Simulation summary

zeta′-Au₅Sn, +1.6% biaxial strain in the (10-10) plane by rSCAN -> density of electronic states g(E) within roughly 0.2 eV on either side of the Fermi level 0.259 states/eV per atom